Within hybrid DFT (HSE06), a Si-on-Y substitution (SiY) in cubic yttrium oxide [Ia-3] (charge +2, spin 1/2, on the Y site with 6 O at a mean 2.28 Å, about C1 symmetry, nucleus: Y with 6 O at 2.19 to 2.43 Å, 2.31 Å from the atom with the most spin) (remark: the isotropic part lacks core polarization) is found to have a ⁸⁹Y isotropic hyperfine coupling constant of 5.26 MHz and an Y-89 axial HFCC b (A∥ = a_iso + 2b) of 0.19 MHz.
The complex formed by an Y-on-Hf substitution and a Sc-on-Hf substitution (YHf–ScHf) in monoclinic hafnium oxide [P2_1/c] (charge -1, spin 1/2, about C1 symmetry, nucleus: Y with 7 O at 2.18 to 2.37 Å, part of the defect, 3.63 Å from the atom with the most spin) was studied in r2SCAN on HSE06 geometries (remark: this charge is never the stable one; the isotropic part lacks core polarization), where its ⁸⁹Y isotropic hyperfine coupling constant equals 0.87 MHz and its Y-89 axial HFCC b (A∥ = a_iso + 2b) equals 0.06 MHz.